Computed values

formula  space group  case  theory  N(E) within ~0.4 eV of EF [states/eV per atom]
Sn3Ag4Ba2Ge  P-4m2, no. 115  neutral Ge self-interstitial (Ge_i), calculated in a cell of 30 atoms  r2SCAN  0.415